r2SCAN+rVV10 run on Ti3TeS8 (space group R-3m) finished: electrons per atom (filled shells, Ti 3d) = 2.6, electrons per atom (filled shells, Te 5s) = 1.9, band centre from the valence band top (filled shells, Te 5s) = -11.47 eV, electrons per atom (filled shells, Te 5p) = 2.9, electrons per atom (filled shells, S 3p) = 4.6, band centre from the valence band top (filled shells, S 3p) = -2.67 eV
DFT-r2SCAN run on LiCmP4O12 (space group C2/c) finished: electrons per atom (filled shells, O 2p) = 5.0, band centre from the valence band top (filled shells, O 2p) = -3.43 eV
DFT-r2SCAN run on Ba8Al10O5(BO3)12 (space group P-1) finished: electrons per atom (filled shells, Ba 5p) = 5.9, band centre from the valence band top (filled shells, Ba 5p) = -10.29 eV, electrons per atom (filled shells, Al 3p) = 0.7, band centre from the valence band top (filled shells, Al 3p) = -3.98 eV, electrons per atom (filled shells, B 2p) = 1.1, band centre from the valence band top (filled shells, B 2p) = -4.45 eV
DFT-r2SCAN run on YMgPd6 (space group P4/mmm) finished: electrons per atom (filled shells, Y 4d) = 2.0, band centre from the Fermi level (filled shells, Y 4d) = -2.76 eV, electrons per atom (filled shells, Pd 4d) = 9.4, band centre from the Fermi level (filled shells, Pd 4d) = -2.51 eV